r2SCAN gives barium indate in Ima2, no. 46 (ε_[010] = -1%, uniaxial) an energy difference ΔE with respect to the unstrained lattice of 0.599 meV atom⁻¹ and a uniaxial stress (+ tensile, − compressive) of -0.992 GPa.
MACE-MPA-0 (machine-learned potential) predicts that LuCuO2 in R-3m (-2.4% uniaxial strain along [1-100], other dimensions held) has an energy difference ΔE with respect to the unstrained lattice of 5.287 meV atom⁻¹ and a uniaxial stress (+ tensile, − compressive) of -4.860 GPa.
PBEsol gives Ba2InP2 in Cmc21 (+1.5% biaxial strain in the (001) plane) an energy difference ΔE with respect to the unstrained lattice of 1.841 meV atom⁻¹ and an avg. in-plane stress (+ = tension) of 0.659 GPa.
MACE-MPA-0 (machine-learned potential) predicts that Ti3Ru3IrPt2Sn3 in Imm2, no. 44 (+2.25% [100] uniaxial strain, lateral dimensions fixed) has an energy difference ΔE with respect to the unstrained lattice of 5.982 meV atom⁻¹ and a uniaxial stress (+ tensile, − compressive) of 5.049 GPa.
SevenNet-0 (machine-learned potential) gives strontium orthostannate in P21/c, no. 14 (ε_[010] = +1.6%, uniaxial) an energy difference ΔE with respect to the unstrained lattice of 1.377 meV atom⁻¹ and a uniaxial stress (+ tensile, − compressive) of 1.589 GPa.
MACE-MPA-0 (machine-learned potential) predicts that MnFe3Co3 in Fmm2 (+2.4% uniaxial strain along [010], other dimensions held) has an energy difference ΔE with respect to the unstrained lattice of 6.036 meV atom⁻¹ and a uniaxial stress (+ tensile, − compressive) of 6.922 GPa.
PBEsol gives CdSc2Zr in P4/mmm (+1.5% biaxial strain in the (001) plane) (remark: doubtful) an energy difference ΔE with respect to the unstrained lattice of 1.910 meV atom⁻¹.
MACE-MPA-0 (machine-learned potential) gives cubic perovskite TlNiF3 in Pm-3m, no. 221 (biaxial ε_∥ = +1%, (110) plane) an energy difference ΔE with respect to the unstrained lattice of 1.085 meV atom⁻¹ and an avg. in-plane stress (+ = tension) of 1.208 GPa.
r2SCAN predicts that Sn3Mg2Se2Te3 in Immm, no. 71 ((001)-plane biaxial strain: +1.5%, cell clamped out of plane) has an energy difference ΔE with respect to the unstrained lattice of 4.395 meV atom⁻¹ and an avg. in-plane stress (+ = tension) of 1.647 GPa.
MACE-MPA-0 (machine-learned potential) gives ordered Sr0.25Ca1.75Ni in P1, no. 1 (biaxial ε_∥ = +1.5%, (100) plane) an energy difference ΔE with respect to the unstrained lattice of 1.793 meV atom⁻¹ and an avg. in-plane stress (+ = tension) of 0.594 GPa.
PBEsol gives Ba6ZrO8 in Fm-3m, no. 225 (shear strain of +4.5% between the [110] and [001] directions) an energy difference ΔE with respect to the unstrained lattice of 5.186 meV atom⁻¹ and a σ_shear of 1.820 GPa.
r2SCAN gives PdCoNiAuIn6 in Pm (+3% biaxial strain in the (001) plane, other dimensions held) (remark: doubtful) an energy difference ΔE with respect to the unstrained lattice of 23.51 meV atom⁻¹.
EAM (force field) predicts that Ti5Ta in P-62m, no. 189 (ε_[0001] = +2.4%, uniaxial) has an energy difference ΔE with respect to the unstrained lattice of 5.227 meV atom⁻¹ and a uniaxial stress (+ tensile, − compressive) of 3.944 GPa.
PET-OMat-S (machine-learned potential) gives RuPt4NiSi4 in Amm2 (+1% uniaxial strain along [100]) an energy difference ΔE with respect to the unstrained lattice of 0.939 meV atom⁻¹ and a uniaxial stress (+ tensile, − compressive) of 2.056 GPa.
Stillinger-Weber (force field) predicts that ordered Hg0.5Zn0.5Se in Cm, no. 8 (ε_[11-20] = +1.5%, uniaxial) has an energy difference ΔE with respect to the unstrained lattice of 1.256 meV atom⁻¹ and a uniaxial stress (+ tensile, − compressive) of 1.108 GPa.
PBEsol predicts that Hf3ZrNi4Ga2Sb2 in C2 (-1.2% uniaxial strain along [001]) has an energy difference ΔE with respect to the unstrained lattice of 1.844 meV atom⁻¹ and a uniaxial stress (+ tensile, − compressive) of -2.753 GPa.
r2SCAN gives Ta3Nb2VAs3P3 in C2, no. 5 (+4.5% [001] uniaxial strain, lateral dimensions fixed) an energy difference ΔE with respect to the unstrained lattice of 35.52 meV atom⁻¹ and a uniaxial stress (+ tensile, − compressive) of 14.67 GPa.
PET-OMat-S (machine-learned potential) gives TiVWCo9 in R3m, no. 160 (biaxial ε_∥ = -3.6%, (11-20) plane) an energy difference ΔE with respect to the unstrained lattice of 41.97 meV atom⁻¹ and an avg. in-plane stress (+ = tension) of -16.94 GPa.
r2SCAN gives Cu7Sn3 in C2/m, no. 12 (ε_[001] = +1.5%, uniaxial) (remark: doubtful: the k-mesh, or the interpolation on it, may be too coarse) an energy difference ΔE with respect to the unstrained lattice of 0.351 meV atom⁻¹ and a uniaxial stress (+ tensile, − compressive) of 0.199 GPa.
SevenNet-0 (machine-learned potential) gives MgPb3Sn2S6 in P3m1 (-1.5% biaxial strain in the (0001) plane) an energy difference ΔE with respect to the unstrained lattice of 2.143 meV atom⁻¹ and an avg. in-plane stress (+ = tension) of -0.924 GPa.
MACE-MPA-0 (machine-learned potential) gives Y2Au3Si in Pmm2, no. 25 ((100)-plane biaxial strain: +1.5%, cell clamped out of plane) an energy difference ΔE with respect to the unstrained lattice of 8.039 meV atom⁻¹ and an avg. in-plane stress (+ = tension) of 3.880 GPa.
GFN1-xTB (tight binding) gives In2Ga2P3As in Pm (+1.5% biaxial strain in the (001) plane) an energy difference ΔE with respect to the unstrained lattice of 4.107 meV atom⁻¹ and an avg. in-plane stress (+ = tension) of 1.760 GPa.
r2SCAN gives Mg2ZnAs2 in Ibam, no. 72 (ε_[001] = -1.5%, uniaxial) an energy difference ΔE with respect to the unstrained lattice of 0.612 meV atom⁻¹ and a uniaxial stress (+ tensile, − compressive) of -0.675 GPa.
r2SCAN gives ordered In0.6Ga0.4As0.6Sb0.4 in Imm2, no. 44 (ε_[010] = +1.5%, uniaxial) an energy difference ΔE with respect to the unstrained lattice of 1.540 meV atom⁻¹ and a uniaxial stress (+ tensile, − compressive) of 1.169 GPa.